Computed values

[rev-vdW-DF2] *MoHCl₄ → *MoCl₄ + *H over Mo(110) (remark: the saddle is mainly another motion than the bond's breaking): dTS(Mo-H), breaking bond = 1.76 Å, magnitude of the imaginary vibrational wavenumber at the saddle point, slab kept rigid = 196 cm^-1, net QTAIM charge on the adsorbate in the transition state = -1.55 e, ΔE_ZPE‡ for the forward reaction = 0.00 eV